Simulation summary

r2SCAN+rVV10 predicts that the ZrH2 (101)/Nd2O2Te (101) interface has a shortest interatomic distance across the interface of 2.09 Å and an interface dipole Δ of 2.06 eV.